Pb$_{3}$SiS$_{8}$ (space group R$\bar{3}$m, no. 166), on the lattice of Sn3SiS8 by DFT (LDA) => mean density of states in a window of roughly ±0.4 eV centred on E$_{F}$ 0.318 states/eV per atom
Ti$_{2}$WVO$_{8}$ (space group Pmmm, no. 47), on the lattice of HfWTi2O8 by DFT (LDA) (remark: doubtful: the average over energy may be far from the value at the Fermi level itself, and can even change the other way) => mean density of states in a window of roughly ±0.4 eV centred on E$_{F}$ 0.567 states/eV per atom, spin polarization near the Fermi level 38.16 %